Calculated properties

PBEsol predicts that a (11-20) slab of CuGeAsS (R3m) (3.8 Å film) has a theoretical bandgap of 1.04 eV.
HISS predicts that a (010) slab of Pb3SeTe2 (C2/c) (20.2 Å film) has a theoretical bandgap of 1.04 eV.
HSE06 gives a (110) slab of ordered Sr0.5Ca2.5Zn2 (P4/mmm) (5.2 Å film) a theoretical bandgap of 0.00 eV.
HSE06 predicts that a (11-20) slab of CuNiSrSi (R3m) (6.1 Å film) has a theoretical bandgap of 0.00 eV.
HSE06 gives AlNb4B (P4/mcc) a theoretical bandgap of 0.00 eV.
r²SCAN predicts that Cu2Al2Ag (P4/m) has a theoretical bandgap of 0.00 eV.
HISS gives the (11-20) surface of FrKI2 (R-3m) (13.0 Å film) a theoretical bandgap of 4.52 eV.
r²SCAN gives Zn3HgS3Te (P3m1) a theoretical bandgap of 0.23 eV.
r²SCAN predicts that a (100) slab of PdGdKO3 (C2/m) (12.5 Å film) has a theoretical bandgap of 0.95 eV.
HSE06 predicts that a (101) slab of AlFe2 (I4/mmm) (13.6 Å film) has a theoretical bandgap of 0.00 eV.
HSE06 gives NaZnHgGaO4 (I-4) a theoretical bandgap of 2.05 eV.
HSE06+D3(BJ) gives Pd3PtTe4Se4 (Cm) a theoretical bandgap of 0.00 eV.
HSE06 gives Cu3Ni (P-6m2) a theoretical bandgap of 0.00 eV. Experiment gives Cu0.75Ni0.25 (alloy, Fm-3m) a band gap of 0 eV (metallic, no gap).
PBEsol predicts that a (100) slab of Nb2ZrHfSi2 (I4mm) (7.6 Å film) has a theoretical bandgap of 0.00 eV.
HSE12 gives MnSrGe (P4/nmm) a theoretical bandgap of 0.00 eV.
PBEsol gives a (100) slab of MgCaGe (Pnma) (11.1 Å film) a theoretical bandgap of 0.00 eV.